{"compound": "bare amorphous HfO2", "system": "surface Hf atom (bonded to 5 O; 0.8 Å below the surface's top heavy atom)", "method": "r²SCAN+rVV10", "remark": "one small patch, and a learned potential made the glass", "shortest bond length Hf-O [Å]": 1.99, "longest bond length Hf-O [Å]": 2.26}